Calculated properties

r2SCAN meta-GGA gives orthorhombic CuNiVO₄ [Cmcm] a site magnetic moment (max.) of 1.61 μ_B, a magnetization of 0.00 T and a ferromagnetic stabilization energy relative to the lowest competing magnetic order of -7 meV per magnetic atom. r2SCAN meta-GGA gives rhombohedral RbNbO₃ (rubidium niobate) [R3m] a calculated band gap of 3.03 eV. r2SCAN meta-GGA predicts that wolframite-type scandium niobate has a crystal density of 4.80 g/cm^3, an energy relative to the most stable decomposition products of -54 meV per atom and an atomisation energy per atom of 7.00 eV atom⁻¹. r2SCAN meta-GGA predicts that orthorhombic MgGe₂O₅ [Pmma] (temperature: 300) has a κ_L along the highest-κ direction at room temperature (r2SCAN, BTE) of 27.34 W m-1 K-1, an average LTC at room temperature excluding isotope scattering, from r2SCAN Boltzmann transport calculations of 14.87 W m-1 K-1, a 4ph scattering rate Γ_4ph normalised by the total rate for heat-carrying modes at room temperature (BTE with r2SCAN force constants) of 7.8 %, a mean free path above which phonons carry half of the heat at room temperature (Boltzmann transport, r²SCAN) of 32.4 nm, an a-axis lattice thermal conductivity at room temperature (r2SCAN, phonon BTE) of 8.77 W m-1 K-1 and a lattice thermal conductivity along the b axis at room temperature (BTE, r2SCAN) of 27.34 W m-1 K-1. r²SCAN+rVV10 gives monazite-type CaSO4 [P21/c] an incompressibility of 58 GPa. Measurements on CaSO4 (anhydrite, Cmcm) find a bulk modulus of 54.9 GPa (298 K, adiabatic, Voigt-Reuss-Hill average). r2SCAN meta-GGA predicts that Li2Ba3Fe4As6 [Fmmm] has an incompressibility of 49 GPa. r²SCAN+D4 predicts that rhombohedral AgGeTe₃ [R3m] has a crystal density of 7.19 g/cm^3 and an electronic DOS g(E_F) of 0.527 per eV per atom. r2SCAN meta-GGA predicts that monoclinic PtSnO₄ [C2/m] has an incompressibility of 99 GPa. r2SCAN meta-GGA predicts that alpha-Zn3P2 [P42/nmc] has an E_f of -0.28 eV atom⁻¹. Experimentally, it has a formation enthalpy of -165.3 kJ/mol (298 K). r²SCANh gives NaLaHg2Ti4O12 [Imm2] a mean atomic volume of 11.4 A^3/atom. r2SCAN meta-GGA gives orthorhombic MgAlB₄ [Cmmm] an E_f of -0.14 eV atom⁻¹. vdW-DF3-opt2 predicts that monoclinic HfTe₅ (hafnium pentatelluride) [P2₁/m] has a magnetic moment per atom of 0.00 μB per atom. r²SCAN+rVV10 gives the (11-21) surface of BeTe [P63mc] (remark: may be polar) a specific surface energy of 0.68 J m-2. Boltzmann equation in PET-MAD, on a structure that the potential relaxed and DFT didn't gives orthorhombic Mg₃TeSe₂ [Imm2] (temperature: 300) a coherence fraction κ_C/κ_L at room temperature (MLIP, BTE) of 0.54 %, a four-phonon scattering rate normalized to the total rate for heat-carrying phonons at room temperature (BTE with MLP force constants) of 13.8 %, a mean free path above which phonons carry half of the heat at room temperature (Boltzmann transport, machine-learned potential) of 97.6 nm, a lattice contribution to the a-axis thermal conductivity at room temperature (MLFF + BTE) of 14.37 W m-1 K-1, a κ_lat along the b axis at room temperature from the phonon Boltzmann equation with a machine-learned potential of 11.80 W m-1 K-1 and a lattice thermal conductivity along the c axis at room temperature (BTE, MLIP) of 11.78 W m-1 K-1. DD-RSH-CAM with spin-orbit coupling predicts that tetragonal NbBO₄ [I4₁/amd] has a calculated band gap of 5.04 eV. r2SCAN meta-GGA predicts that tetragonal Li₂Cu₄TiWTe₈ [I-4m2] has a mean atomic volume of 28.7 A^3/atom. HSE06+D3 predicts that In2GaSiSe3 [P-3m1] has a calculated min. direct gap of 1.20 eV, a calculated electronic band gap E_g with SOC included of 1.18 eV, a crystal density of 5.25 g/cm^3 and an energy relative to the most stable decomposition products of 21 meV per atom. r2SCAN meta-GGA gives hexagonal Cu₃Ge (copper germanide) [P6₃/mmc] a shear elastic modulus of 49.2 GPa and a Young's modulus (Y) of 133 GPa. r2SCAN meta-GGA predicts that triclinic BaSi₇P₁₀ [P1] has an electron effective mass for density of states calculations of 0.52 m_e, a DOS effective mass m_d* for holes of 2.48 m_e, a smallest splitting between the lowest and next conduction bands near the conduction band minimum of 0.30 eV, a smallest principal value of the conduction-band effective mass tensor of 0.23 m_e, a largest principal value of the conduction-band effective mass tensor of 1.24 m_e and a splitting between the spin-up and spin-down conduction band minima of 0.00 eV. r2SCAN meta-GGA predicts that Ba3LaV2Mo2O12 [Pn-3m] has a crystal density of 6.75 g/cm^3, an energy relative to the most stable decomposition products of 50 meV per atom, an atomisation energy per atom of 6.12 eV atom⁻¹ and an electronic DOS g(E_F) of 0.23 per eV per atom. an independent-particle absorption spectrum (r²SCAN+rVV10, shifted to HSE06's gap) predicts that trigonal CsScP₂Se₆ [P312] (remark: by direct transitions alone, 0.11 eV above the indirect gap) has an E(α = 1 μm⁻¹) of 3.23 eV. HSE06 hybrid DFT predicts that trigonal AlSi₃C₃N [P3m1] has a magnetic moment per atom of 0.00 μB per atom. HSE06 hybrid DFT gives monoclinic Tl₂PdAs₂Se₅ [C2/c] a calculated min. direct gap of 1.36 eV and a calculated electronic band gap E_g with SOC included of 1.24 eV. r²SCAN+U gives hexagonal Cu₃Sc₂InO₆ [P6₃/mcm] a crystal density of 5.19 g/cm^3 and an energy relative to the most stable decomposition products of 25 meV per atom. DFT (PBEsol) predicts that rhombohedral Y₄Rh₃ [R-3m] has a crystal density of 7.21 g/cm^3, an energy relative to the most stable decomposition products of 21 meV per atom and an electronic DOS g(E_F) of 0.46 per eV per atom. HSE06 hybrid DFT gives orthorhombic CdZnInSbTe₂ [Pmn2₁] a calculated min. direct gap of 1.07 eV. r2SCAN meta-GGA gives the (11-20) facet of trigonal BeSi₆C₆ [P-3m1] a specific surface energy of 2.89 J m-2. r²SCAN+DMFT at 600 K predicts that monoclinic CuCo₃O₆ [C2/m] (double counting: following, bands: r2scan, kelvin: 600) has a sensitivity of the electrical resistivity to a factor-of-ten decrease in the assumed scattering rate of 31 % and a κ_el (DMFT, PM phase, T = 600 K) of 1.2 W m-1 K-1. r2SCAN meta-GGA predicts that cubic Gd₂Si₂O₇ (gadolinium pyrosilicate) [Fd-3m] has a shear elastic modulus of 133 GPa and a Young's modulus (Y) of 335 GPa. r2SCAN meta-GGA gives the (130) surface of CaTi2O4 [Cmcm] a specific surface energy of 1.03 J m-2. r²SCAN+U predicts that orthorhombic La₂Cu₂O₅ [Pna2₁] (remark: the magnetic order is undecided) has a magnetic moment per atom of 0.22 μB per atom. HSE06 hybrid DFT predicts that monoclinic Cr₂O₅ (dichromium pentoxide) [C2/c] has a calculated band gap of 0.09 eV.